Simulation summary

crystal, symmetry, theory, result
Sr2PbV2O8, R3m, HSE06 hybrid DFT, computed least direct gap 4.93 eV; computed band gap with spin-orbit coupling 4.46 eV; computed least direct gap with spin-orbit coupling 4.50 eV
FrBiCdCl6, P312, HSE06 hybrid DFT, computed least direct gap 5.08 eV; computed band gap with spin-orbit coupling 3.87 eV; computed least direct gap with spin-orbit coupling 3.91 eV
RbAg2MnCl6, P-1, HSE06 hybrid DFT, computed least direct gap 0.20 eV
CrO(OH), R3m, HSE06 hybrid DFT, computed least direct gap 4.63 eV